First-principles data

When lead (111) bonded to germanium dioxide (110) (rutile structure) is calculated with r2SCAN+rVV10, the metal–substrate distance is 2.44 angstrom.
When Cr(110) on Ca-ended CaSnO3(010) (orthorhombic perovskite structure) is calculated with r2SCAN+rVV10, the metal–substrate distance is 1.33 angstrom.
When Pd(001) on Ga2O3(010) (β-gallia structure) is calculated with r2SCAN+rVV10, the metal–substrate distance is 1.77 angstrom.
When Rh(111) on NaTaO3(120) (orthorhombic perovskite structure) is calculated with r2SCAN+rVV10, the metal–substrate distance is 1.48 angstrom.
When tungsten (110) bonded to magnesium oxide (001) (rock salt type) is calculated with r2SCAN+rVV10, the metal–substrate distance is 2.53 angstrom.
We ran r2SCAN+rVV10 on copper (111) bonded to tantalum nitride (110) (rock salt structure) and found that its metal–substrate distance is 2.20 angstrom.
We ran r2SCAN+rVV10 on Ga(010) on LiNbO3(11−20) (lithium niobate structure) and found that its metal–substrate distance is 1.69 angstrom.
We ran r2SCAN+rVV10 on platinum (111) bonded to indium tantalate (1̄11) (wolframite type) and found that its metal–substrate distance is 1.83 angstrom.